Simulation summary

Hf2ZrSSe5 (P3m1), +0.8% biaxial strain in the (0001) plane; vdW-DF-C09; strain energy: 1.466 meV atom⁻¹; direction-averaged in-plane stress σip (positive for tension): 1.179 GPa
Cs₆OCl₄ (R3̄c, #167), under biaxial strain of +1% in the (0001) plane; PBE; strain energy: 0.479 meV atom⁻¹; direction-averaged in-plane stress σip (positive for tension): 0.196 GPa
2H-WTe₂ (P6₃/mmc, #194), under biaxial strain of -1.5% in the (0001) plane; rev-vdW-DF2; strain energy: 6.158 meV atom⁻¹; direction-averaged in-plane stress σip (positive for tension): -2.409 GPa
Cd2HgZnSe4 (Cm), +2% biaxial strain in the (001) plane, other dimensions held; PET-OMat-S (machine-learned potential); strain energy: 6.979 meV atom⁻¹; direction-averaged in-plane stress σip (positive for tension): 1.875 GPa
low quartz (SiO₂), -2% uniaxial strain parallel to [0001]; PBE; strain energy: 1.723 meV atom⁻¹; tension-positive uniaxial stress: -2.125 GPa
CoAu2Cu (C2/m), +1% biaxial strain in the (100) plane; SevenNet-0 (machine-learned potential); strain energy: 1.801 meV atom⁻¹; direction-averaged in-plane stress σip (positive for tension): 1.818 GPa
Ba2BiTaO6 (R-3), +1% biaxial strain in the (0001) plane; PET-OMAD-S (machine-learned potential); strain energy: 2.164 meV atom⁻¹; direction-averaged in-plane stress σip (positive for tension): 2.227 GPa
LiNbS3 (R-3), +1.5% uniaxial strain along [1-100]; PBEsol; strain energy: 0.866 meV atom⁻¹; tension-positive uniaxial stress: 1.062 GPa
Sn3Bi2 (Pn-3m), +4.5% uniaxial strain along [111]; MACE-MPA-0 (machine-learned potential); strain energy: -0.763 meV atom⁻¹; tension-positive uniaxial stress: -0.156 GPa
2H-CuAlO2 (P63/mmc), -3% uniaxial strain along [0001]; CHGNet 0.3.0 (machine-learned potential); strain energy: 11.99 meV atom⁻¹; tension-positive uniaxial stress: -12.76 GPa
ordered Ge₀.₂₅Si₀.₇₅ (P4̄m2, #115), under biaxial strain of +3% in the (100) plane; MACE-MPA-0 (machine-learned potential); strain energy: 19.07 meV atom⁻¹; direction-averaged in-plane stress σip (positive for tension): 4.639 GPa
titanium molybdenum nitride (TiMo₃N₄) (P2/m, #10), under biaxial strain of -2.4% in the (100) plane; MACE-MPA-0 (machine-learned potential); strain energy: 25.75 meV atom⁻¹; direction-averaged in-plane stress σip (positive for tension): -17.58 GPa
ordered Sr₀.₅Ca₀.₅TaO₃ (I4̄2m, #121), under biaxial strain of +3% in the (110) plane; PBEsol (remark: doubtful); strain energy: 30.08 meV atom⁻¹
CoNi2GeSi2 (Pm), +3% biaxial strain in the (001) plane, other dimensions held; PET-OMat-S (machine-learned potential); strain energy: 23.88 meV atom⁻¹; direction-averaged in-plane stress σip (positive for tension): 9.800 GPa
intermetallic MgAl (P2/m, #10), -0.5% uniaxial strain parallel to [001]; PBEsol; strain energy: 0.115 meV atom⁻¹; tension-positive uniaxial stress: -0.229 GPa
intermetallic Mg₂PtAg (P4/mmm, #123), sheared by +1.8% between the [100] and [001] axes; PBEsol (remark: doubtful); strain energy: 1.223 meV atom⁻¹
TaSi₂C₃ (P3m1, #156), (0001)-plane biaxial strain: +1%, cell clamped out of plane; PET-OMat-S (machine-learned potential); strain energy: 3.520 meV atom⁻¹; direction-averaged in-plane stress σip (positive for tension): 4.649 GPa
Pd₃Ni₃GeSi₂ (P6̄, #174), under biaxial strain of -3% in the (0001) plane; revTPSS (remark: doubtful); strain energy: 11.15 meV atom⁻¹
fluorite-type CoSi₂, under biaxial strain of +1.6% in the (001) plane; GFN1-xTB (tight binding); strain energy: 3.595 meV atom⁻¹; direction-averaged in-plane stress σip (positive for tension): 2.594 GPa
ordered Sn₀.₂Si₀.₈C (I4̄m2, #119), (001)-plane biaxial strain: +1.5%, cell clamped out of plane; PBE; strain energy: 7.070 meV atom⁻¹; direction-averaged in-plane stress σip (positive for tension): 6.447 GPa
VWC2 (Pmm2), -4.5% biaxial strain in the (001) plane, other dimensions held; MACE-MPA-0 (machine-learned potential); strain energy: 132.8 meV atom⁻¹; direction-averaged in-plane stress σip (positive for tension): -54.05 GPa
intermetallic Fe₃Co₅ (Pmm2, #25), (010)-plane biaxial strain: +1.6%, cell clamped out of plane; PET-OMat-S (machine-learned potential); strain energy: 5.031 meV atom⁻¹; direction-averaged in-plane stress σip (positive for tension): 2.002 GPa
lacunar spinel Mo₄GaSe₈, under biaxial strain of +1% in the (111) plane; PET-OMat-S (machine-learned potential); strain energy: 1.875 meV atom⁻¹; direction-averaged in-plane stress σip (positive for tension): 1.371 GPa
Hf6ZrTaN8 (Fmm2), +2% biaxial strain in the (100) plane; MACE-MPA-0 (machine-learned potential); strain energy: 15.08 meV atom⁻¹; direction-averaged in-plane stress σip (positive for tension): 10.03 GPa
molybdenum sulfide (MoS₂), two-dimensional (2D) nanosheet, under an in-plane biaxial strain of -0.8%; PBE; strain energy: 2.011 meV atom⁻¹; mean in-plane stress (σxx + σyy)/2 (negative in compression): -1.402 N/m
ordered Sn₀.₅Ge₀.₅S₀.₅Se₁.₅ (P3m1, #156), under biaxial strain of -1.6% in the (0001) plane; PET-OMat-S+D3(BJ) (machine-learned potential); strain energy: 5.117 meV atom⁻¹; direction-averaged in-plane stress σip (positive for tension): -2.155 GPa
intermetallic Co₂AgPd (P6̄m2, #187), +0.8% uniaxial strain parallel to [11̄00]; EAM (force field); strain energy: 0.413 meV atom⁻¹; tension-positive uniaxial stress: 1.209 GPa
barium lead zirconium oxide (BaPbZr₂O₆) (Amm2, #38), under biaxial strain of +3% in the (001) plane; MACE-MPA-0+D3(BJ) (machine-learned potential); strain energy: 21.89 meV atom⁻¹; direction-averaged in-plane stress σip (positive for tension): 7.471 GPa
ordered RuGe₀.₇₅Si₀.₂₅ (R3, #146), under biaxial strain of -2% in the (0001) plane; PBE; strain energy: 14.35 meV atom⁻¹; direction-averaged in-plane stress σip (positive for tension): -8.125 GPa
antifluorite Mg₂Pb, under biaxial strain of -0.75% in the (001) plane; PBE; strain energy: 0.572 meV atom⁻¹; direction-averaged in-plane stress σip (positive for tension): -0.466 GPa
hexagonal-diamond Ge, under biaxial strain of +3.6% in the (101̄0) plane; Tersoff (force field); strain energy: 29.57 meV atom⁻¹; direction-averaged in-plane stress σip (positive for tension): 5.476 GPa
ferroelectric LiTaO₃, -1.6% uniaxial strain parallel to [0001]; PET-OMat-S (machine-learned potential); strain energy: 1.778 meV atom⁻¹; tension-positive uniaxial stress: -3.337 GPa